Computed values

Task: estimate the RPBE-D3//r2SCAN+rVV10 result for Si2H6 adsorbed on bare Si0.5Ge0.5(100), with buckled dimers (p(2×2)) (coverage 0.82 per nm², reacted: split into SiH3 (on Si) and SiH3 (on Ge), 1 Si-Si bond opened) (remark: the same calculation in r2SCAN+rVV10 missed its lab check; one random arrangement of the alloy; other products may be lower).
Answer: adsorption energy with surface reaction, referenced to the gas-phase molecule (exothermic negative) -1.77 eV

Task: estimate the HSE06-D3//r2SCAN+rVV10 result for SiH₂Cl₂/fluorinated w-ZnO(101̄0) (11.9 F nm⁻²) (coverage 0.75 per nm², reacted: split into SiH2FCl (with F from the surface, unbound) and Cl (on Zn), 1 Si-Cl bond opened) (remark: not checked against measurements; the surface is metastable, as it has a lower form; other products may be lower).
Answer: adsorption energy with surface reaction, referenced to the gas-phase molecule (exothermic negative) -1.47 eV

Task: estimate the r2SCAN+rVV10 result for COS adsorbate on the clean (110) surface of molybdenum (coverage 0.89 per nm², reacted: split into CO (on Mo) and S (on Mo), 1 S-C bond opened) (remark: this method missed its lab check; other products may be lower).
Answer: adsorption energy with surface reaction, referenced to the gas-phase molecule (exothermic negative) -4.90 eV

Task: estimate the ωB97M-V//r2SCAN+rVV10 result for Hf(NEt2)4 adsorbed on α-cristobalite SiO2(101) with 4.9 single silanols per nm² (coverage 0.61 per nm², reacted: HfC16H41N4 (with H from the surface, on O)) (remark: the same calculation in r2SCAN+rVV10 missed its lab check; other products may be lower).
Answer: adsorption energy with surface reaction, referenced to the gas-phase molecule (exothermic negative) -2.15 eV